Computed values

| Formula | Case | Functional | Carbon-13 contact hyperfine coupling [MHz] | Anisotropic ¹³C HFC A_aniso (A∥ = A_iso + 2A_aniso) [MHz] | N↑ − N↓ in the atom's Voronoi cell [electrons] |
|---|---|---|---|---|---|
| cubic diamond (C) | C-C pair (C_i–C_i), charge +1, spin 1/2, about C2h symmetry, nucleus: C with 3 C at 1.33 to 1.35 Å, part of the defect and with the most spin, mean of 2 alike | DD-PBE0 on HSE06 geometries | 16.6 | 35.8 | 0.290 |
| 4H-SiC | B-N pair (B_C–N_C), 4H polytype, charge +1, spin 1/2, on the hexagonal site of C and the quasi-cubic site of C, about C1 symmetry, nucleus: C with 4 Si at 1.89 to 1.91 Å, 3.07 Å from the atom with the most spin | PBEsol on HSE06 geometries | 9.39 | 9.21 | 0.086 |